DFT results

| formula | symmetry | case | method | remark | result |
|---|---|---|---|---|---|
| Pd2BiO4 | No. 2 | r²SCAN geometry, a < b < c setting | r2SCAN + SOC + Boltzmann transport with a constant relaxation time | the same calculation in r2SCAN missed its lab check on Hall coefficients for a constant mean free path; it has a gap, or nearly one, in some functional, so may be no metal; a component's sign depends on the scattering that is assumed; so anisotropic that a polycrystal's value can lie far from the mean | ordinary weak-field Hall coefficient at 295 K (negative if electron-like) (averaged over directions) -27.1 ×10⁻¹⁰ m³/C |
| Cu7Cd4As | Pnnm | r2SCAN structure, axes c < a < b | PBEsol + Boltzmann transport with a constant relaxation time | the same calculation in r2SCAN missed its lab check on Hall coefficients for a constant mean free path; a component's sign depends on the scattering that is assumed | ordinary weak-field Hall coefficient at 295 K (negative if electron-like) (field along a) 0.044 ×10⁻¹⁰ m³/C; ordinary weak-field Hall coefficient at 295 K (negative if electron-like) (field along b) 0.756 ×10⁻¹⁰ m³/C; ordinary weak-field Hall coefficient at 295 K (negative if electron-like) (field along c) 0.509 ×10⁻¹⁰ m³/C; ordinary weak-field Hall coefficient at 295 K (negative if electron-like) (averaged over directions) 0.436 ×10⁻¹⁰ m³/C |
| Ba5Al5Sn | P-6m2 | r2SCAN structure | LAK + Boltzmann transport with a constant relaxation time | the same calculation in r2SCAN missed its lab check on Hall coefficients for a constant mean free path | ordinary weak-field Hall coefficient at 295 K (negative if electron-like) (field along a) 9.66 ×10⁻¹⁰ m³/C; ordinary weak-field Hall coefficient at 295 K (negative if electron-like) (field along c) -14.0 ×10⁻¹⁰ m³/C; ordinary weak-field Hall coefficient at 295 K (negative if electron-like) (averaged over directions) 1.79 ×10⁻¹⁰ m³/C |
| SrIn4 | I4/mmm | r2SCAN structure | PBEsol + Boltzmann transport with a constant relaxation time | the same calculation in r2SCAN missed its lab check on Hall coefficients for a constant mean free path; so anisotropic that a polycrystal's value can lie far from the mean | ordinary weak-field Hall coefficient at 295 K (negative if electron-like) (field along a) -1.46 ×10⁻¹⁰ m³/C; ordinary weak-field Hall coefficient at 295 K (negative if electron-like) (field along c) 8.06 ×10⁻¹⁰ m³/C; ordinary weak-field Hall coefficient at 295 K (negative if electron-like) (averaged over directions) 1.72 ×10⁻¹⁰ m³/C |
| La3Pt3Bi4 | I-43d | r2SCAN structure | HSE06 + Boltzmann transport with a constant relaxation time | the same calculation in r2SCAN missed its lab check on Hall coefficients for a constant mean free path; without dispersion, so weakly bound layers or chains may lie too far apart | ordinary weak-field Hall coefficient at 295 K (negative if electron-like) -14.4 ×10⁻¹⁰ m³/C |
| V8N | No. 136 | at the r2SCAN equilibrium geometry | r2SCAN + Boltzmann transport with a constant relaxation time | this method missed its lab check on Hall coefficients for a constant mean free path; so anisotropic that a polycrystal's value can lie far from the mean | ordinary weak-field Hall coefficient at 295 K (negative if electron-like) (field along a) 0.607 ×10⁻¹⁰ m³/C; ordinary weak-field Hall coefficient at 295 K (negative if electron-like) (field along c) 2.87 ×10⁻¹⁰ m³/C; ordinary weak-field Hall coefficient at 295 K (negative if electron-like) (averaged over directions) 1.36 ×10⁻¹⁰ m³/C |
| HfNiP | Pnma | r2SCAN structure, axes b < a < c | LAK + Boltzmann transport with a constant mean free path | the same calculation in r2SCAN missed its lab check; a component's sign depends on the scattering that is assumed | ordinary weak-field Hall coefficient at 295 K (negative if electron-like) (field along a) 2.54 ×10⁻¹⁰ m³/C; ordinary weak-field Hall coefficient at 295 K (negative if electron-like) (field along b) 0.861 ×10⁻¹⁰ m³/C; ordinary weak-field Hall coefficient at 295 K (negative if electron-like) (field along c) 2.99 ×10⁻¹⁰ m³/C; ordinary weak-field Hall coefficient at 295 K (negative if electron-like) (averaged over directions) 2.13 ×10⁻¹⁰ m³/C |
| KNi2In9 | P6/mmm | r2SCAN structure | r2SCAN + SOC + Boltzmann transport with a constant relaxation time | the same calculation in r2SCAN missed its lab check on Hall coefficients for a constant mean free path; a component's sign depends on the scattering that is assumed | ordinary weak-field Hall coefficient at 295 K (negative if electron-like) (field along a) 4.62 ×10⁻¹⁰ m³/C; ordinary weak-field Hall coefficient at 295 K (negative if electron-like) (field along c) 8.24 ×10⁻¹⁰ m³/C; ordinary weak-field Hall coefficient at 295 K (negative if electron-like) (averaged over directions) 5.83 ×10⁻¹⁰ m³/C |
| MoZn7 | Fm-3m | r2SCAN structure | LAK + Boltzmann transport with a constant mean free path | the same calculation in r2SCAN missed its lab check | ordinary weak-field Hall coefficient at 295 K (negative if electron-like) -2.60 ×10⁻¹⁰ m³/C |
| CsCl-type CdLu | No. 221 | at the r2SCAN equilibrium geometry | r2SCAN + Boltzmann transport with a constant mean free path | this method missed its lab check; the mean Hall coefficient's sign depends on the scattering that is assumed | ordinary weak-field Hall coefficient at 295 K (negative if electron-like) 1.21 ×10⁻¹⁰ m³/C |
| AuYGe | No. 186 | at the r2SCAN equilibrium geometry | LAK + Boltzmann transport with a constant relaxation time | the same calculation in r2SCAN missed its lab check on Hall coefficients for a constant mean free path; the mean Hall coefficient's sign depends on the scattering that is assumed; so anisotropic that a polycrystal's value can lie far from the mean | ordinary weak-field Hall coefficient at 295 K (negative if electron-like) (field along a) 234 ×10⁻¹⁰ m³/C; ordinary weak-field Hall coefficient at 295 K (negative if electron-like) (field along c) 249 ×10⁻¹⁰ m³/C; ordinary weak-field Hall coefficient at 295 K (negative if electron-like) (averaged over directions) 239 ×10⁻¹⁰ m³/C |
| IrLuSi | No. 62 | r2SCAN cell and atomic positions, with c > a > b | LAK + Boltzmann transport with a constant relaxation time | the same calculation in r2SCAN missed its lab check on Hall coefficients for a constant mean free path; the mean Hall coefficient's sign depends on the scattering that is assumed | ordinary weak-field Hall coefficient at 295 K (negative if electron-like) (field along a) 5.84 ×10⁻¹⁰ m³/C; ordinary weak-field Hall coefficient at 295 K (negative if electron-like) (field along b) 3.02 ×10⁻¹⁰ m³/C; ordinary weak-field Hall coefficient at 295 K (negative if electron-like) (field along c) -4.24 ×10⁻¹⁰ m³/C; ordinary weak-field Hall coefficient at 295 K (negative if electron-like) (averaged over directions) 1.54 ×10⁻¹⁰ m³/C |